Crystal; Symmetry; System; Theory; Calculated E_gap [eV]
Ga3As2Sb; C2; (100) surface, 6.2 Å film; HSE06@PBE; 0.65